Computed values

| Formula | Space group | System | Method | Result |
|---|---|---|---|---|
| ilmenite NiTiO<sub>3</sub> | - | Ti 2p XPS peak, reference: titanium, in space group 194 | DFT-r2SCAN | binding energy from the valence band top 455.43 eV; binding energy shift 1.63 eV; initial state part of the shift 0.15 eV; screening part of the shift 1.48 eV |
| orthorhombic CaTi<sub>3</sub>O<sub>7</sub> | #62 | - | DFT-r2SCAN | energy above hull 92 meV/atom; cohesive energy 6.57 eV/atom; density 3.37 g/cm³ |